DFT results

We ran hybrid DFT (HSE06) on monoclinic B5N2P2As [No. 8] (remark: doubtful) and found that its hole mass (harmonic mean over directions) is 0.328 m_e. We ran DFT (r2SCAN) on SrCa5S6 [C2/m] and found that its hole mass (harmonic mean over directions) is 0.531 m_e. When rhombohedral cesium rubidium beryllium arsenide (Cs2Rb2BeAs2) [No. 166] is calculated with BEEF-vdW, the hole mass (harmonic mean over directions) is 1.565 m_e, the shear modulus (Hill average) is 5.05 GPa, the Young's modulus (Hill average) is 13.32 GPa, the elastic constant C11 is 20.94 GPa, the elastic constant C12 is 8.87 GPa and the elastic constant C13 is 6.28 GPa. When rhombohedral In3Al4P4As3 [No. 160] is calculated with DFT (r2SCAN), the hole mass (harmonic mean over directions) is 0.265 m_e. When Bi2ScAlO6 [R3] is calculated with DFT (r2SCAN) (remark: doubtful), the hole mass (harmonic mean over directions) is 2.326 m_e. We ran PBEsol+D3(BJ) on CsRbK2Au2P2 [Pm] and found that its hole mass (harmonic mean over directions) is 1.756 m_e and its energy of mixing from RbKAuP and CsKAuP in the P21/m structure is 3.643 meV/atom. When cubic TiAuAl intermetallic [No. 216] is calculated with mTASK, the hole mass (harmonic mean over directions) is 1.428 m_e. We ran DFT-PBEsol on orthorhombic BeGePAs [No. 24] and found that its hole mass (harmonic mean over directions) is 0.215 m_e, its shear modulus (Hill average) is 59.04 GPa, its Young's modulus (Hill average) is 142.9 GPa, its Poisson's ratio (Hill average) is 0.210 and its longitudinal speed of sound in a polycrystal is 6.165 km/s. When Al2CF2 [P-3m1] is calculated with optB88-vdW (remark: doubtful), the hole mass (harmonic mean over directions) is 0.574 m_e. When cubic Cs2ZnGeCl6 [No. 225] is calculated with DFT-PBEsol, the hole mass (harmonic mean over directions) is 0.625 m_e, the shear modulus (Hill average) is 17.37 GPa, the Young's modulus (Hill average) is 44.91 GPa, the Poisson's ratio (Hill average) is 0.293, the longitudinal speed of sound in a polycrystal is 3.907 km/s and the transverse speed of sound in a polycrystal is 2.115 km/s. We ran DFT-PBEsol on tetragonal Cs2TeCl4I2 [No. 87] and found that its hole mass (harmonic mean over directions) is 2.388 m_e, its shear modulus (Hill average) is 4.97 GPa, its Young's modulus (Hill average) is 12.92 GPa, its elastic constant C11 is 18.91 GPa and its elastic constant C12 is 7.11 GPa. We ran HLE17 on rhombohedral SrAlInSnO6 [No. 146] (remark: doubtful) and found that its hole mass (harmonic mean over directions) is 3.005 m_e. We ran HISS on monoclinic Cu2Al2Te3Se [No. 5] and found that its hole mass (harmonic mean over directions) is 0.356 m_e and its highest zone-centre vibration of the computed cell is 353.7 cm⁻¹. When tetragonal zinc molybdenum nitride (Zn3MoN4) [No. 121] is calculated with DFT (LDA) (remark: doubtful), the hole mass (harmonic mean over directions) is 0.787 m_e. When tetragonal BaMgSF2 [No. 99] is calculated with DFT-PBEsol (remark: doubtful), the hole mass (harmonic mean over directions) is 0.729 m_e. We ran rSCAN on orthorhombic Al3PAs2 [No. 44] and found that its hole mass (harmonic mean over directions) is 0.296 m_e. When monoclinic scandium vanadate [No. 12] is calculated with DFT (r2SCAN) (remark: doubtful: two programs disagree under PBEsol), the hole mass (harmonic mean over directions) is 2.935 m_e. When trigonal lithium strontium oxide (Li2SrO2) [No. 164] is calculated with DFT (r2SCAN), the hole mass (harmonic mean over directions) is 1.125 m_e. When monoclinic W2Mo2Te3S3Se2 [No. 6] is calculated with OFR2, the hole mass (harmonic mean over directions) is 1.179 m_e. We ran DFT (r2SCAN) on orthorhombic LiCuIn2Te2Se2 [No. 42] and found that its hole mass (harmonic mean over directions) is 0.273 m_e, its highest zone-centre vibration of the computed cell is 339.3 cm⁻¹ and its energy of mixing from LiCuIn2Te4 and LiCuIn2Se4 in the I-42m structure is 16.13 meV/atom. We ran vdW-DF3-opt2 on HgAlSCl [P3m1] and found that its hole mass (harmonic mean over directions) is 0.629 m_e. We ran DFT (r2SCAN) on trigonal Sr3S2Te [No. 164] and found that its hole mass (harmonic mean over directions) is 0.567 m_e. We ran DFT (r2SCAN) on rhombohedral barium calcium tantalum oxide (BaCa2Ta2O8) [No. 160] (remark: doubtful) and found that its hole mass (harmonic mean over directions) is 2.788 m_e. We ran DFT-PBEsol on tetragonal potassium chromium hydride (K2CrH5) [No. 123] (remark: not the ground state; doubtful) and found that its hole mass (harmonic mean over directions) is 6.421 m_e. When rhombohedral Sr2TeBr2 [No. 166] is calculated with mBEEF, the hole mass (harmonic mean over directions) is 0.849 m_e. We ran DFT (r2SCAN) on monoclinic La2Pb2S3OCl2 [No. 6] (remark: doubtful) and found that its hole mass (harmonic mean over directions) is 1.913 m_e. When Sn2TeSe5S [Cm] is calculated with HSE06+D3(BJ), the hole mass (harmonic mean over directions) is 0.431 m_e, the shear modulus (Hill average) is 20.85 GPa, the Young's modulus (Hill average) is 52.81 GPa, the highest zone-centre vibration of the computed cell is 293.4 cm⁻¹, the energy of mixing from Sn2TeS6 and Sn2TeSe6 in the P-31m structure is 1.816 meV/atom and the Poisson's ratio (Hill average) is 0.267. When monoclinic Ca2In2I3Cl3 [No. 8] is calculated with DFT-PBEsol (remark: doubtful), the hole mass (harmonic mean over directions) is 6.299 m_e. We ran r2SCAN-L on cubic barium palladium telluride (BaPdTe) [No. 216] and found that its hole mass (harmonic mean over directions) is 0.271 m_e. We ran DFT (LDA) on hexagonal Li3P [P63/mmc] and found that its hole mass (harmonic mean over directions) is 0.667 m_e. When rhombohedral Sn4PbSeTe4 [No. 160] is calculated with r2SCAN+rVV10 (remark: doubtful: the gap is so narrow that the bands may be inverted), the hole mass (harmonic mean over directions) is 0.055 m_e. We ran DFT-PBEsol on tetragonal Fr2KScBr2Cl4 [No. 139] (remark: doubtful) and found that its hole mass (harmonic mean over directions) is 1.825 m_e.